First-principles data

According to r2SCAN meta-GGA, an O atom (bonded to 3 In and 1 Ga; 3.29 Å from the defect) at an O vacancy (charge 0; the missing O was bonded to 1 In, 1 Ga and 1 Zn; nearest metals Zn at 1.5 Å, In at 1.6 Å, Ga at 2.6 Å, Ga at 3.3 Å and In at 3.7 Å) in a-InGaZnO4 model prepared by cooling at 3 K/ps (remark: such values missed their lab check; a learned potential made the glass) has a ¹⁷O C_Q of 3.45 MHz and a quadrupolar asymmetry parameter η_Q of 0.61.